First-principles data

Compound & Symmetry & Method & Cell volume per atom [Å3/atom] \\
\hline
Nb$_2$WAl & Fm$\bar{3}$m & r2SCAN meta-GGA & 16.9 \\